Calculated properties

1. bare Ru(0001), reaction TiCl4 → TiCl3* + Cl* at a full inhibitor layer of butanethiol (bound by BuSH → C4H9S* + ½ H2; 5.7 per nm²), less one molecule per cell,, 1.57 nm² cell: rev-vdW-DF2//r2SCAN+rVV10 (remark: not checked against measurements; the inhibitors move aside, over an unknown barrier) reaction energy to the adsorbed products, relative to the separated reactants -0.69 eV
2. the reaction CHCHCCHCH* → CHCHC* + C2H2* on Mo(110): RPBE//rev-vdW-DF2 (remark: not checked against measurements) reaction energy E$_{rxn}$, non-interacting separate adsorbates -0.75 eV